DFT results

r2SCAN meta-GGA predicts that rhombohedral Al2 C4 Ti2 W1 (R-3m) has a theoretical density of 6.32 g/cm^3, an energy above the convex hull of competing phases of 104 meV/atom, a cohesive energy of 6.57 eV per atom and a density of states at the Fermi energy of 0.23 per eV per atom. r2SCAN meta-GGA predicts that trigonal Al2 Si2 Sr1 (P-3m1) has a theoretical density of 2.90 g/cm^3, an energy above the convex hull of competing phases of -63 meV/atom, a cohesive energy of 4.02 eV per atom and a density of states at the Fermi energy of 0.08 per eV per atom.